Simulation summary

Ca4MgNi3Si8O24 (C2); r2SCAN+U and HSE06; elastic stiffness constant C46 2.1 GPa
NiZnSb (F-43m); r2SCAN meta-GGA; mean on-site interatomic force constant (IFC) for Ni 121 N/m; mean on-site interatomic force constant (IFC) for Zn 69 N/m; mean on-site interatomic force constant (IFC) for Sb 145 N/m
WRu7 (P-6m2), inner-shell 4f electrons of W atoms, reference: tungsten, in space group 229; r2SCAN meta-GGA; core-level binding energy referenced to the Fermi level 31.15 eV; core-level shift (CLS) -0.25 eV; initial-state term of the binding energy shift ΔE_B -0.13 eV; final-state contribution to the core-level shift -0.12 eV
PrRu2P2 (I4/mmm); r2SCAN meta-GGA; frequency of the highest phonon mode 402 cm-1; phonon band centre 220 cm-1; θ_D (from mean phonon frequency) 422 K; max. phononic bandgap width 68 cm-1; ZPVE 40.9 meV per atom; specific heat capacity at constant volume c_V (T = 298 K) 0.275 kJ/(kg K)
Mg3Fe4V6O24 (P-1); r2SCAN+U; hull distance 2 meV per atom; density ρ 3.55 g cm⁻³
double perovskite lanthanum magnesium titanate; r2SCAN meta-GGA; total (electronic + ionic) dielectric constant 32.0 [measured: static permittivity 27.6 (complex perovskite, at microwave frequency)]
Gd11Y5O24 (C2); r2SCAN meta-GGA (remark: without LO-TO splitting); highest phonon wavenumber at q = 0 (without LO–TO splitting) 573 cm-1
ZrNbB4 (P6/mmm); r2SCAN meta-GGA; resistivity at 300 K with current parallel to a 6.2 μΩ cm; c-axis resistivity at 300 K 7.8 μΩ cm
Fe15Co (Pm-3m), inner-shell 2p electrons of Co atoms, reference: CoTe2, in space group 164; r2SCAN meta-GGA; core-level binding energy referenced to the Fermi level 778.60 eV; core-level shift (CLS) 0.54 eV; initial-state term of the binding energy shift ΔE_B 0.61 eV; final-state contribution to the core-level shift -0.07 eV
YIrSi3 (I4mm); PBEsol+SOC; resistivity at 300 K with current parallel to a 28 μΩ cm; c-axis resistivity at 300 K 26 μΩ cm
Ca3N2 (R-3c), at 300 K; r2SCAN meta-GGA; upper cut-off frequency enclosing 50% of the integrated spectral thermal conductivity κ(ω) 80 cm-1; upper cut-off frequency enclosing 90% of the integrated spectral thermal conductivity κ(ω) 236 cm-1
rock-salt tantalum(IV) carbide; PBEsol+SOC; room-temperature resistivity 15.0 μΩ cm [measured: resistivity 30 μΩ cm (fcc, pyrolytic deposit)]
ordered BeGe0.5Si0.5As2 (I-4); r2SCAN+SOC (remark: The undoped crystal's own electrons and holes change the coefficient by 10 μV/K or more up to 10¹⁸ per cm³ at 900 K, and the second set's often at heavier doping and lower temperature too. Those values hang on the gap, and on giving electrons and holes the same relaxation time. r2SCAN usually makes a gap too narrow. HSE06 gives these bands a gap of 1.15 eV); ratio of electrical conductivity to relaxation time at 600 K without doping 0.0017 ×10¹⁸ per Ω m s; ratio of electrical conductivity to relaxation time at 900 K without doping 0.042 ×10¹⁸ per Ω m s
IrAsS (Pca21); r2SCAN meta-GGA; n (E ∥ a) 3.698; refractive index for polarisation parallel to the b-axis 3.686; n (E ∥ c) 3.711
AlB2-type BaGa2 (P6/mmm); r2SCAN meta-GGA; plasma frequency 2.9 eV; root-mean-square Fermi velocity 0.39 ×10⁶ m/s; N_↑(E_F) + N_↓(E_F) 0.62 per eV per atom; electron-phonon coupling strength 0.50; transport e-ph coupling strength (λ_tr) 0.63; energy below which phonons contribute 50% of the transport coupling constant λ_tr 11 meV
Li4BiRhO6 (C2); r2SCAN meta-GGA (remark: without LO-TO splitting); highest phonon wavenumber at q = 0 (without LO–TO splitting) 564 cm-1
ordered Sn0.25Ge0.75 (P-4m2), inner-shell 3d electrons of Sn atoms, reference: white tin, in space group 141; r2SCAN meta-GGA; core-level binding energy referenced to the Fermi level 485.47 eV; core-level shift (CLS) 0.57 eV; initial-state term of the binding energy shift ΔE_B 0.00 eV; final-state contribution to the core-level shift 0.57 eV
ordered CaTe0.5Se0.25S0.25 (P2/m), n-type carriers; HSE06+SOC; thermoelectric power (TEP) at 600 K with doping of 1e+18 per cubic centimetre -576 μV/K; thermoelectric power (TEP) at 600 K with doping of 1e+19 per cubic centimetre -379 μV/K; thermoelectric power (TEP) at 600 K with doping of 1e+20 per cubic centimetre -191 μV/K; thermoelectric power (TEP) at 600 K with doping of 1e+21 per cubic centimetre -58 μV/K
Ba2AgScO4 (P4/mmm); r2SCAN meta-GGA; mean on-site interatomic force constant (IFC) for Ag 168 N/m; mean on-site interatomic force constant (IFC) for Ba 97 N/m; mean on-site interatomic force constant (IFC) for Sc 259 N/m; mean on-site interatomic force constant (IFC) for O 143 N/m
iron monoboride (Cmcm); r2SCAN meta-GGA; mean linear expansion coefficient α at 100 K 2.4 ppm/°C; mean linear expansion coefficient α at 200 K 5.5 ppm/°C; mean linear expansion coefficient α at 300 K 7.3 ppm/°C; mean linear expansion coefficient α at 400 K 8.2 ppm/°C; mean linear expansion coefficient α at 500 K 8.8 ppm/°C; mean linear expansion coefficient α at 700 K 9.3 ppm/°C [measured: FeB (Pnma): linear thermal expansion coefficient 9.5 10⁻⁶/K (approximate, up to about 100 C)]
BiTiNbO6 (P1); r2SCAN meta-GGA (remark: signs depend on the cell's orientation); piezo constant e31 -0.34 C/m²; piezo constant e32 -0.47 C/m²; piezo constant e33 -0.26 C/m²; piezo constant e34 0.57 C/m²; piezo constant e35 0.15 C/m²; piezo constant e36 -0.09 C/m²
erbium oxyorthosilicate (P21/c); r2SCAN meta-GGA; specific heat capacity at constant volume c_V (T = 298 K) 0.325 kJ/(kg K)
CaFe3O(PO4)3 (P21/m), at 600 K; r2SCAN+U; ω at 50% κ_ph accumulation (100 nm grains) 73 cm-1; ω at 90% κ_ph accumulation (100 nm grains) 297 cm-1
V2Co2GaSb (I-42d); r2SCAN meta-GGA; specific heat capacity at constant volume c_V (T = 298 K) 0.329 kJ/(kg K)